Calculated properties

gas-phase reaction CrO2(NEtMe)2 → CrO2(NEtMe) + NEtMe by a collision-limit estimate on ωB97M(2)//PBE0-D3(BJ) (remark: not checked against measurements; far from the other functionals) => upper-bound log10 k(p→∞) at 200 °C, with k in s⁻¹ -11.2, upper-bound log10 k(p→∞) at 300 °C, with k in s⁻¹ -5.7, upper-bound log10 k(p→∞) at 400 °C, with k in s⁻¹ -1.8
the aqueous cleavage of the Si-O bond of Si(OH)F2-OSiH3 (a cluster model of SiO2) by NH3, 3 further explicit waters, etchant at 1 mol/L, associative path by ωB97M-V/C-PCM//B3LYP-D4 (remark: this method missed its lab check; the change with temperature is unreliable) => log10 of the per-bond transition state theory rate in s⁻¹ at 80 °C in 1 M etchant 0.1
the gas-phase ion-pair formation e⁻ + PHMe2 → PMe2⁺ + H⁻ + e⁻ by PBE0-D3(BJ)//ωB97X-D3(BJ) (remark: not checked against measurements) => thermochemical reaction threshold ΔE(0 K) 10.62 eV
4H-SiC, P_i, most stable configuration on the diffusion path by PBEsol (remark: a rival form or path lies close; not checked against measurements) => P_min (q = +3, E_F at VBM), lowest principal value of the elastic dipole tensor P_ij (P > 0 for expansion) 25.1 eV, intermediate principal value of the elastic dipole tensor (positive = expansive) for charge state +3, Fermi level at the VBM 32.3 eV, highest principal component of the elastic dipole tensor, P_max (charge state +3, Fermi level at the valence band maximum, positive for expansion of the host) 42.5 eV
bare m-HfO2(-111) surface, F atom (in C4F5; bonded to C; F-C 1.38 Å; one of 2 alike) of reacted hexafluorobutadiene (split into C4F5 (on Hf and O) and F (on Hf)), areal coverage of 0.76 per square nanometer by PBEsol ΔSCF on r²SCAN+rVV10 geometries (remark: not checked against measurements; other products may be lower) => ΔE_b(F 1s) relative to the C-bound F site in an isolated C4F6 molecule (1.31 Å from its non-H neighbor) -2.75 eV
the reaction MoOF4* + SiH3* → MoOF3* + SiH3F* on Mo(110) by rev-vdW-DF2 (remark: this method missed its lab check) => energy barrier measured from the isolated adsorbed reactants 0.44 eV
LaAlO3 glass, reaction La-O + H2O → La-OH + H-O of one molecule with one La-O bond, a single bond of length 2.5 Å selected for low TS energy, target La bound to 6 O, departing O bound to 1 Al plus 3 La at 91°, 111° and 141° from the bond by r²SCAN on r²SCAN+rVV10 geometries (remark: not checked against measurements; a learned potential made the glass; other bonds change too; the search is unsure in glasses with a metal) => E(pre-reaction complex) − E(empty glass) − E(free molecule) -0.68 eV
Mg at the coincidence interface of Cu(111) with bcc Ta(110), one solute atom per 0.78 nm², matched at 14:10 surface cells, rotated by 10.2°, Ta strained by 3.1% and -2.7% by r2SCAN (remark: this method missed its lab check; an idealized interface, with no sites tried inside the Ta; the conductor would break within itself first) => solute-induced change in the work of separation per solute atom in the Rice-Wang model, solute on the Cu side after fracture (negative = embrittling) -0.42 eV, areal change in interface separation energy caused by the solute, solute left on the Cu surface -0.09 J/m2
single Ru self-adatom on Ru(0001) under 3% biaxial compression by transition-state theory on PBEsol with r²SCAN+rVV10's prefactor (remark: not checked against measurements; functionals disagree on its spin) => surface-diffusion hop rate per path, lowest-barrier direction, 25 °C 65000 s⁻¹, surface-diffusion hop rate per path, lowest-barrier direction, 100 °C 2.2e+06 s⁻¹, surface-diffusion hop rate per path, lowest-barrier direction, 250 °C 1.2e+08 s⁻¹, surface-diffusion hop rate per path, lowest-barrier direction, 400 °C 1.1e+09 s⁻¹
wurtzite AlN with Zn on 8.33% of the cation sites and Zr on 8.33% of the cation sites, (0001) film at -2% biaxial strain, one quasi-random Al40Zn4Zr4N48 cell by r²SCAN+rVV10 (remark: not checked against measurements) => √(C_33^D/ρ) 10.07 km/s
amorphous InGaZnO4 of low density (5.53 g/cm³), H atom (neighbours Ga at 1.65 Å (which has 3 O), In at 2.07 Å (5 O); nearest O at 2.77 and 2.79 Å) at an O vacancy holding one H (charge +1; as H on metal; the missing O was bonded to 3 In and 1 Ga; nearest metals Ga at 1.9 Å, In at 2.2 Å, In at 2.4 Å, In at 2.6 Å and Zn at 3.3 Å) by HSE06 on r²SCAN geometries (remark: such values missed their lab check, which had only other elements; a learned potential made the glass; includes a lasting rearrangement of the glass) => ²H quadrupole coupling constant C_Q 0.065 MHz, quadrupolar asymmetry 0.28
NHNH/β-Mo2N(001) (mixed Mo/N termination) by r²SCAN+rVV10//rev-vdW-DF2 (remark: the same calculation in rev-vdW-DF2 missed its lab check) => adsorbate binding energy (negative = attractive) -3.81 eV, formation energy relative to NH3(g) and H2(g) -0.23 eV
rutile SnO2 (P42/mnm), vacancy of Sn, charge -3, spin 1/2, about C1 symmetry, nucleus: Sn with 6 O at 2.04 to 2.08 Å, 3.97 Å from the atom with the most spin by HSE06 => N↑ − N↓ in the atom's Voronoi cell 0.000 electrons
amorphous Ga2O3, O atom (bonded to 3 Ga; 3.47 Å from the defect) at an O vacancy holding one H (charge -1; as H on metal; the missing O was bonded to 3 Ga; nearest metals Ga at 1.6 Å, Ga at 1.6 Å, Ga at 2.1 Å, Ga at 3.3 Å and Ga at 3.4 Å) by HSE06 on r²SCAN geometries (remark: such values missed their lab check; a learned potential made the glass; metals trap two of the electrons, and in HSE06 such forms are almost never as stable as charge +1) => ¹⁷O quadrupole coupling constant (C_Q) 5.62 MHz
amorphous In-Ga-Zn oxide (In:Ga:Zn = 2:3:1), O atom (neighbours Ga at 1.83 Å (which has 4 O), Zn at 1.96 Å (3 O), In at 2.08 Å (6 O); 3.22 Å from the defect) at an O vacancy (charge +1; the missing O was bonded to 1 In, 1 Ga and 2 Zn; nearest metals Zn at 1.9 Å, Zn at 1.9 Å, Ga at 2.0 Å, In at 2.4 Å and In at 3.3 Å) by HSE06 on r²SCAN geometries (remark: not checked against measurements; a learned potential made the glass; the structure isn't a minimum in HSE06; this form is never the stable one in HSE06) => one-third of the trace of the ¹⁷O hyperfine tensor -57.0 MHz, principal ¹⁷O hyperfine coupling constant of smallest magnitude -48.3 MHz, ¹⁷O hyperfine principal value (intermediate in magnitude) -48.4 MHz, ¹⁷O hyperfine principal value (largest in magnitude) -74.2 MHz
Rh on Mo's site in amorphous Mo2C, mean over sites by r2SCAN (remark: not checked against measurements; a learned potential made the glass) => ΔE_sub, reference: bulk Rh, bulk Mo 0.09 eV
bare GaN(10-10), reaction Hf(NMe2)4 → Hf(NMe2)3* + NMe2* (dissociative adsorption), 0.99 nm² cell by RPBE//r²SCAN+rVV10 (remark: not checked against measurements; other bonds change too) => E(product) − E(separated reactants) -0.78 eV
acetylacetone (enol) adsorbed on Si0.5Ge0.5(100)-(2×1), with one H on each dimer atom, molecular adsorbate, areal density 0.82 nm⁻² by r²SCAN+rVV10 (remark: not checked against measurements; one random arrangement of the alloy; at best metastable, as a reacted form is lower in r2SCAN+rVV10) => electronic adsorption energy ΔE_ads, exothermic negative -0.43 eV
CF3COOH/a-Si3N4 (4.3 NH2 nm⁻², 4.3 NH nm⁻²), coverage 0.86 per nm², reacted: split into C2O2F3 (on Si) and H (on N), 1 O-H bond opened by RPBE-D3//r²SCAN+rVV10 (remark: not checked against measurements; one small patch, and a learned potential made the glass; the surface is metastable, as it has a lower form; other products may be lower) => energy change on reactive adsorption of the gas-phase molecule (negative if exothermic) -2.41 eV
Hf0.5Zr0.5O2 (polar orthorhombic Pca2₁) doped with Cr on 18.8% of the cation sublattice and charge-balanced by vacancies on 4.69% of O sites, no applied stress, one SQS realization with cell contents Hf13Zr13Cr6O61 by PBEsol (remark: not checked against measurements; uncertain, as one strain is very soft) => Hill bulk modulus, B_H 158 GPa, Hill average of the shear modulus, μ_H 77 GPa
interstitial O in amorphous In-Ga-Zn-O with an In:Ga:Zn atomic ratio of 3:1:1, at a site where it rests at charge 0 as a peroxide ion, with O bonded to In at 2.16 Å, In at 2.26 Å, In at 2.42 Å, and O bonded to In at 2.23 Å, In at 2.30 Å, In at 2.35 Å by DD-PBE0 (remark: a learned potential made the glass; not checked against measurements, and a related check on crystals missed; one site in one model) => charge-state transition level (2−/0) under the CBM 0.76 eV, charge-state transition level (2−/0) referenced to the VBM 2.32 eV
gas-phase dissociation GaEt2Cl⁻ → GaEtCl + C2H5⁻ by ωB97M-V//ωB97X-D3(BJ) (remark: not checked against measurements) => D(0 K) 3.65 eV
individual Pd atom on the (211) surface of W by transition-state theory on PBEsol (remark: the same calculation in r2SCAN+rVV10 missed its lab check on barriers; the search for paths was incomplete) => surface-diffusion hop rate per path, lowest-barrier direction, 25 °C 2.5e+06 s⁻¹, surface-diffusion hop rate per path, lowest-barrier direction, 100 °C 3.6e+07 s⁻¹, surface-diffusion hop rate per path, lowest-barrier direction, 250 °C 7.4e+08 s⁻¹, surface-diffusion hop rate per path, lowest-barrier direction, 400 °C 4e+09 s⁻¹
amorphous InGaZnO_x (In/Ga/Zn molar ratio 2/1/1), In atom (bonded to 6 O at 2.11 to 2.53 Å), sample 1, generated by quenching, no defect introduced by r²SCAN with semicore states (remark: such values missed their lab check, which had only other elements; a learned potential made the glass) => C_Q (e²qQ/h) of ¹¹⁵In -195 MHz